Computed values

compound & space group & method & hole mass (harmonic mean over directions) [m_e] \\
\hline
RbTlS5 & Cm & r2SCAN & 1.494 \\